ωB97X-D3(BJ) run on gas-phase reaction HfCl4 + Si(OH)(OSiH3)3 → Hf(OH)Cl3 + SiCl(OSiH3)3, second reactant: a molecular model of a lone silanol; surface modeled: silica finished: entropy change of the reaction at 298 K and 1 bar = 19.6 J/(mol K), ZPE correction to ΔH_rxn = -3.5 kJ/mol
ωB97X-D3(BJ) run on gas-phase HI activation by RhCl(PF3)2 through oxidative addition to yield RhHClI(PF3)2 finished: entropy change of the reaction at 298 K and 1 bar = -150.8 J/(mol K), ZPE correction to ΔH_rxn = 9.7 kJ/mol
ωB97X-D3(BJ) run on homogeneous gas reaction of MoOCl4 with CO yielding MoCl4 and CO2 by transfer of an oxygen atom finished: entropy change of the reaction at 298 K and 1 bar = 9.3 J/(mol K), ZPE correction to ΔH_rxn = 6.7 kJ/mol
ωB97X-D3(BJ) run on the gas-phase abstraction MoO2I2 + CH3 → MoO2I + CH3I finished: entropy change of the reaction at 298 K and 1 bar = 24.9 J/(mol K), ZPE correction to ΔH_rxn = 14.6 kJ/mol
ωB97X-D3(BJ) run on gas-phase abstraction Ru(EtCp)2 + H → Ru(cyclo[C(CH2CH2)CHCHCHCH])(EtCp) + H2 finished: entropy change of the reaction at 298 K and 1 bar = 27.0 J/(mol K), ZPE correction to ΔH_rxn = -13.2 kJ/mol
ωB97X-D3(BJ) run on the gas-phase ligand exchange Ru(C2H5)Cp(CO)2 + Si2H6 → RuHCp(CO)2 + CH3CH2SiH2SiH3 finished: entropy change of the reaction at 298 K and 1 bar = 25.5 J/(mol K), ZPE correction to ΔH_rxn = 1.2 kJ/mol
ωB97X-D3(BJ) run on the gas-phase insertion AlH(CH3)2 + SiH2 → Al(SiH3)(CH3)2 finished: entropy change of the reaction at 298 K and 1 bar = -139.8 J/(mol K), ZPE correction to ΔH_rxn = 16.4 kJ/mol
ωB97X-D3(BJ) run on protonolysis channel of the gas-phase NbF5 + (CH3)2NNH2 reaction leading to Nb(CH3N(CH3)NH)F4 + HF finished: entropy change of the reaction at 298 K and 1 bar = -22.5 J/(mol K), ZPE correction to ΔH_rxn = -8.7 kJ/mol
ωB97X-D3(BJ) run on gas-phase proton-transfer reaction SiH2Cl2 + HI → SiHCl2I + H2 finished: entropy change of the reaction at 298 K and 1 bar = -19.8 J/(mol K), ZPE correction to ΔH_rxn = -6.9 kJ/mol
ωB97X-D3(BJ) run on the gas-phase reaction CH3CH2SH + SiH(NH2)3 → H2 + Si(NH2)3(SCH2CH3), second reactant: a molecular model of a hydride on nitride; surface modeled: silicon nitride finished: entropy change of the reaction at 298 K and 1 bar = -60.0 J/(mol K), ZPE correction to ΔH_rxn = -11.9 kJ/mol
ωB97X-D3(BJ) run on gas-phase proton-transfer reaction TiF4 + N2H4 → Ti(NH2NH)F3 + HF finished: entropy change of the reaction at 298 K and 1 bar = -3.8 J/(mol K), ZPE correction to ΔH_rxn = -9.2 kJ/mol
ωB97X-D3(BJ) run on gas-phase NH3 activation by Pt(CH3)2 through oxidative addition to yield PtH(CH3)2(NH2) (remark: a species has a lower, rearranged form) finished: entropy change of the reaction at 298 K and 1 bar = -140.3 J/(mol K), ZPE correction to ΔH_rxn = 4.4 kJ/mol